Computed values

Compound & Symmetry & System & Functional & Remark & Result \\
\hline
SiCO glass without hydrogen (carbon content 9 at.%, represented by Si$_{42}$C$_{10}$O$_{64}$) & - & one HF molecule, most favorable site in one cell, center to nearest glass atom 2.62 Å before insertion, shortest contact after insertion 1.69 Å for H–O & rev-vdW-DF2 on r2SCAN+rVV10 geometries & not checked against measurements; the glass is a bond-switching model; for the intact gas, which may also react with the glass & insertion energy (from the gas phase, negative when bound) -0.52 eV \\
clean ruthenium (0001) surface & - & reaction Hf(NMe2)4 → Hf(NMe2)3* + NMe2* (Hf(NMe2)4 = tetrakis(dimethylamido)hafnium) at a full inhibitor layer of HCOOH (bound by HCOOH → CHO2* + ½ H2; 7.6 per nm²), 1.57 nm² periodic slab, gas held at 10 Pa & transition-state theory on rev-vdW-DF2//r2SCAN+rVV10 & not checked against measurements; from a constrained structure, not a true saddle; the final products' energy is unknown; the inhibitors move aside, over an unknown barrier; with estimated vibrations & log10 of the site-normalised net rate (s⁻¹) at 150 °C, parallel reactions not considered -59.2; log10 of the site-normalised net rate (s⁻¹) at 250 °C, parallel reactions not considered -49.1; log10 of the site-normalised net rate (s⁻¹) at 350 °C, parallel reactions not considered -42.3 \\
clean p(2×2) Si(100) with tilted (buckled) surface dimers and adsorbed SiH$_{4}$ & - & molecular adsorption, coverage 0.85 nm⁻² & ωB97M-V//r2SCAN+rVV10 & the same calculation in r2SCAN+rVV10 missed its lab check; at best metastable, as a reacted form is lower in r2SCAN+rVV10 & adsorption energy (negative if bound) -0.52 eV \\
the reaction CHNH* → CH* + NH* on Si-terminated tetragonal MoSi2(112) & - & - & harmonic transition-state theory on rev-vdW-DF2 & this method missed its lab check on barriers; the surface itself rearranges & log10 of the backward rate constant in site⁻¹ s⁻¹ at 300 °C and unit coverages -4.2 \\
hexagonal molybdenum monophosphide (MoP) & No. 187 & self-supporting film (orientation (0001), thickness 0.8 nm), 5 atomic layers, symmetric Mo termination & RPBE on rescaled r2SCAN geometries & functionals differ widely on its moments & density of states at the Fermi level 1.36 states/(eV atom) \\
the reaction cyclo[C(CH3)CH2CH2CH2CH]* → cyclo[C(CH3)CH2CH2CHCH]* + H* on Al/Sc-terminated Al3Sc(111) & - & - & RPBE//rev-vdW-DF2 & the reactant is unbound in this method, so this means little & barrier height from the adsorbed reactant to the transition state 1.10 eV \\
substitutional N at the O site in amorphous InGaZnO$_{4}$ quenched at 270 K/ps & - & in place of O that was bonded to Zn at 2.00 and 2.00 Å, In at 2.09 Å and Ga at 2.26 Å, Fermi energy at the conduction band edge, with respect to ½N$_{2}$ and ½O$_{2}$ & DD-PBE0 & a learned potential made the glass; not checked against measurements, and a related check on crystals missed; one site in one model; includes a lasting rearrangement of the glass & formation energy in charge state +1 5.15 eV \\
β-trisilicon tetranitride & No. 176 & defect pair of an interstitial hydrogen atom and a substitutional magnesium impurity at the silicon site ($\mathrm{H_{i}}$–$\mathrm{Mg_{Si}}$), charge 0, spin 1/2, about Cs symmetry, nucleus: H with 1 N at 1.03 Å and 1 Mg at 2.12 Å, part of the defect, 3.75 Å from the atom with the most spin & HSE06 & - & ¹H Fermi contact coupling -0.02 MHz; ¹H anisotropic hyperfine constant b (A∥ = a + 2b) 1.09 MHz; integrated spin magnetization in the atom's Voronoi volume 0.000 electrons \\
an isolated pair of neutral Sc and Br atoms & - & lowest electronic state found, relative to the separate atoms & scalar-relativistic Hartree-Fock & not checked against measurements & V(r = 1.2 Å) 59.47 eV; V(r = 1.3 Å) 41.11 eV; V(r = 1.4 Å) 27.60 eV; V(r = 1.5 Å) 18.17 eV; V(r = 1.6 Å) 11.51 eV; V(r = 1.8 Å) 3.435 eV \\
asymmetric 52.2° Σ75 (3 $\bar{4}$ 0)/(2 $\bar{1}$1 10) grain boundary of CsCl-type NiAl with interstitial oxygen & - & rank 73 among 141 sites, lowest MLIP energy first, solute density 0.81 nm⁻² & PBEsol + Landauer transport & the same calculation in r2SCAN missed its lab check on pure metals' clean boundaries; it moved off that site as it relaxed; may depend on the cell's size; may not be converged & solute contribution to the specific grain boundary resistance 0.085 fΩ m²; area-normalized resistance 0.773 fΩ m²; average electron reflection coefficient, incident from the (3 $\bar{4}$ 0) grain 44.2 %; average electron reflection coefficient, incident from the (2 $\bar{1}$1 10) grain 44.6 %; ballistic Landauer conductance per unit area 0.5745 ×10¹⁵ S/m² \\
the fourth intermediate in the aqueous cleavage of the Si-N bond of Si(NH2)F2-NHSiH3 (a cluster model of silicon nitride) by water (helped by H3PO4) & - & 3 further explicit waters, etchant at 1 mol/L, associative path; at this point: adduct & ωB97M-V/SMD//B3LYP-D4 & - & Si–N(leaving group) Wiberg bond index 0.45; intrinsic atomic orbital partial charge on the central silicon atom 1.87 e; IAO charge on the leaving N -0.93 e \\
H2O impurity (one molecule, intact or as two OH) in amorphous 1:1:2 In-Ga-Zn oxide & - & at a site beside a void where it rests at charge 0 as two hydroxyls, with O bonded to Ga at 1.86 Å, In at 2.21 Å, and O bonded to Zn at 1.96 Å, Zn at 2.11 Å, In at 2.22 Å & HSE06 & a learned potential made the glass; not checked against measurements, and a related check on crystals missed; one site in one model & relative energy of the two-OH form (intact molecule taken as zero) -0.95 eV \\
amorphous In2O3 & - & O atom (bonded to 4 In at 2.10 to 2.26 Å), defect-free, quenched sample 2 & r2SCAN with semicore states & such values missed their lab check; a learned potential made the glass & ¹⁷O quadrupolar coupling constant C_Q -2.21 MHz \\
amorphous SiO2 with 4.1 OH per nm² & - & surface O atom (bonded to Si, and to Sn of the adsorbate; 0.4 Å below the adsorbate-free surface's top heavy atom) beside reacted Sn(NMe2)4 (turned into C8H25N4Sn (with H from the slab, on O)), coverage 0.69 per nm² & PBEsol ΔSCF on r2SCAN+rVV10 geometries & its lab check passed, but had no case like this; one small patch, and a learned potential made the glass; the surface is metastable, as it has a lower form; other products may be lower & O 1s binding energy (referenced to the vacuum level of the adsorbate-free surface, calibrated to one measured line) 536.40 eV; oxygen 1s core-electron binding energy shift (ΔCEBE) from the same level in the substrate -1.76 eV \\
gas-phase dissociative ionization e⁻ + CH3CF=CH2 → CH2=CF⁺ + CH3 + 2 e⁻ & - & parent molecule: 2-fluoropropene & B2GP-PLYP-D3(BJ)//ωB97X-D3(BJ) & this method's mean absolute error is over its lab check's limit & minimum energy thermochemically required for the reaction at 0 K 13.25 eV \\
clean molybdenum (110) surface & - & 1,3-dimethylimidazol-2-ylidene adsorbed, cell footprint 1.12 nm² & rev-vdW-DF2//r2SCAN+rVV10 & this method missed its lab check on desorption & adsorption energy of the intact molecule, negative when bound -3.39 eV \\